Ge(C2H3NO2)(OH)3⁻ (aq), trigonal bipyramidal, singlet, ligand bound by 1 O on N and 1 carbonyl O; ligand, in any protonation state: acetohydroxamate by ωB97M-V/SMD//B3LYP-D4 with no outer waters → Wiberg bond order from Ge to the ligand's O on N 0.65, WBO for the Ge–carbonyl O bond of the ligand 0.47, lowest Ge–OH WBI 0.64, highest WBI among the Ge–OH bonds 0.70